Mo substituting for Si at the (101) twin boundary in MnP-type NiSi, one solute atom per 1.01 nm²; DFT-PBEsol (remark: not checked against measurements); solute binding energy at the most stable site relative to a substitutional site in bulk NiSi, negative if bound: -1.19 eV